Computed values

With LDA, we obtain for trigonal GeO6Sc2Zn [P-3m1, #164] a calculated band gap of 0.0 eV.